First-principles data

gaseous AlMe2(SiH3), name: dimethyl(silyl)aluminium | ωB97M-V//ωB97X-D3(BJ) | cation relaxation energy (E_relaxed − E_neutral geometry) -0.81 eV
gaseous P(SH)2, name: bis(sulfanyl)phosphorus | ωB97M-V//ωB97X-D3(BJ) | cation relaxation energy (E_relaxed − E_neutral geometry) -0.22 eV | anion relaxation energy (E_relaxed − E_neutral geometry) -0.83 eV
gaseous SiCpF3, name: (cyclopentadienyl)trifluorosilane | ωB97M-V//ωB97X-D3(BJ) | cation relaxation energy (E_relaxed − E_neutral geometry) -0.33 eV
gaseous GaH3(AsH3), name: (arsine)trihydridogallium | ωB97M-V//ωB97X-D3(BJ) | cation relaxation energy (E_relaxed − E_neutral geometry) -1.07 eV
gaseous Fe(CO)3(CNMe), name: tricarbonyl(methyl isocyanide)iron | ωB97M-V//ωB97X-D3(BJ) (remark: a ground state's spin is unsure) | cation relaxation energy (E_relaxed − E_neutral geometry) -0.75 eV
gaseous HfFCl3, name: trichlorofluorohafnium | ωB97M-V//ωB97X-D3(BJ) | cation relaxation energy (E_relaxed − E_neutral geometry) -0.58 eV | anion relaxation energy (E_relaxed − E_neutral geometry) -0.84 eV
gaseous La(iPrCp)3, name: tris(isopropylcyclopentadienyl)lanthanum | ωB97M-V//ωB97X-D3(BJ) | positive-ion energy change on relaxing from the neutral's geometry (ion undergoes rearrangement) -0.32 eV
gaseous AlCl2(NMe2), name: dichloro(dimethylamido)aluminium | ωB97M-V//ωB97X-D3(BJ) | cation relaxation energy (E_relaxed − E_neutral geometry) -0.40 eV
gaseous AsH2Me, name: methylarsine | ωB97M-V//ωB97X-D3(BJ) | cation relaxation energy (E_relaxed − E_neutral geometry) -0.63 eV
gaseous InH(NMe3), name: hydrido(trimethylamine)indium | ωB97M-V//ωB97X-D3(BJ) | cation relaxation energy (E_relaxed − E_neutral geometry) -0.27 eV
gaseous SnCl3(NHtBu), name: (tert-butylamido)trichlorotin | ωB97M-V//ωB97X-D3(BJ) (remark: the ion is at best metastable) | cation relaxation energy (E_relaxed − E_neutral geometry) -0.70 eV
gaseous In(NCO), name: (isocyanato)indium | ωB97M-V//ωB97X-D3(BJ) | cation relaxation energy (E_relaxed − E_neutral geometry) -0.31 eV | anion relaxation energy (E_relaxed − E_neutral geometry) -0.11 eV
gaseous WF5(OiPr), name: pentafluoro(isopropoxo)tungsten | ωB97M-V//ωB97X-D3(BJ) (remark: the ion is at best metastable) | cation relaxation energy (E_relaxed − E_neutral geometry) -1.31 eV
gaseous CuCp(C2H4), name: (cyclopentadienyl)(ethylene)copper | ωB97M-V//ωB97X-D3(BJ) | cation relaxation energy (E_relaxed − E_neutral geometry) -0.14 eV
gaseous RuMe4, name: tetramethylruthenium | ωB97M-V//ωB97X-D3(BJ) | cation relaxation energy (E_relaxed − E_neutral geometry) -0.07 eV
gaseous InCl2(NiPr2), name: dichloro(diisopropylamido)indium | ωB97M-V//ωB97X-D3(BJ) | cation relaxation energy (E_relaxed − E_neutral geometry) -0.60 eV | anion relaxation energy (E_relaxed − E_neutral geometry) -1.51 eV